Calculated properties

formula	space group	case	functional	formation energy [eV]
Ru3CuAl6	Amm2	neutral Al-on-Ru antisite (next to 9 Al, 4 Cu and 1 Ru), 30-atom cell, from the pure elements	r2SCAN+rVV10	1.64